Computed values

1. Ta-Pd compound TaPd (P4/nmm), Ti(Pd) center, 1 in 16: SG4 density of states within about 0.4 eV of the Fermi energy 0.692 states/eV per atom
2. Hf-Pd-Ni-Al compound HfPdNiAl (P-3m1), neutral Al(i) center, 32-atom cell: r2SCAN+SOC density of states within about 0.4 eV of the Fermi energy 0.464 states/eV per atom
3. TiMo3Se3Te5 (P1): DFT-r2SCAN density of states within about 0.4 eV of the Fermi energy 0.424 states/eV per atom
4. potassium magnesium cobalt hydride (K2MgCoH6) (P-3), neutral Li(i) center, 30-atom cell: BLYP density of states within about 0.4 eV of the Fermi energy 0.257 states/eV per atom